With r²SCAN+D4, we obtain for orthorhombic Li₃OI(131) (space group Cmcm) a surface energy of 0.11 J/m². Calculations on trigonal CaGeCl₆(0001) (space group P312) with r²SCAN+rVV10 yield a semilocal ionisation energy of 8.11 eV and a semilocal electron affinity of 5.28 eV.